Simulation summary

1. Ca5P8 (C2/m): r²SCAN mean atomic volume 22.4 Å3/atom